DFT results

DFT (PBEsol) run on C₃Ca₃Se (Cmmm) finished: cell volume per atom = 21 Å³ per atom